Simulation summary

rev-vdW-DF2 run on Al(CH₃CH(CH₃)O)Cl₂ adspecies on the Al-terminated (110) surface of Al₃Ti finished: nearest surface Ti distance from adsorbate Al = 2.74 angstrom, shortest bond from adsorbate Al to surface Al = 2.82 angstrom, nearest surface Al distance from adsorbate O = 1.88 angstrom, nearest surface Al distance from adsorbate Cl = 2.40 angstrom, r(C–C) within the adsorbate = 1.52 angstrom, d_Al–O of the adsorbed species = 1.86 angstrom
r2SCAN+rVV10 run on AlMe2Cl adsorbed on bare TiN(111), ending in Ti, intact molecule, surface coverage 1.08 nm^-2 (remark: the slab's magnetism is unchecked; the slab's magnetism is probably much exaggerated; at best metastable, as a reacted form is lower in r2SCAN+rVV10) finished: minimum Al-Ti distance between adsorbate Al and surface Ti = 2.65 angstrom, minimum C-Ti distance between adsorbate C and surface Ti = 2.38 angstrom, minimum H-Ti distance between adsorbate H and surface Ti = 2.01 angstrom, maximum change in Al–C bond length upon adsorption = 0.173 angstrom, maximum change in C–H bond length upon adsorption = 0.149 angstrom
rev-vdW-DF2 run on AlH2Cp adsorbed on Al-terminated γ-TiAl(110) (remark: a bond is so stretched that an adsorbate may be little more than its pieces; some starts fell apart, so it may be short-lived) finished: nearest surface Ti distance from adsorbate Al = 2.60 angstrom, shortest bond from adsorbate Al to surface Al = 2.76 angstrom, nearest surface Ti distance from adsorbate H = 1.84 angstrom, nearest surface Al distance from adsorbate H = 1.76 angstrom, max. Al-C bond length (adsorbate) = 2.48 angstrom, maximum C-C bond length within the adsorbate = 1.46 angstrom
r2SCAN+rVV10 run on AlCl₃ on clean C54-TiSi₂(001), intact molecule, surface coverage 0.64 nm^-2 (remark: the thin slab distorts; the surface is metastable, as it has a lower form; at best metastable, as a reacted form is lower in r2SCAN+rVV10; a bond of the surface opens) finished: minimum Al-Ti distance between adsorbate Al and surface Ti = 2.88 angstrom, minimum Al-Si distance between adsorbate Al and surface Si = 2.56 angstrom, minimum Cl-Ti distance between adsorbate Cl and surface Ti = 2.47 angstrom, maximum change in Al–Cl bond length upon adsorption = 0.265 angstrom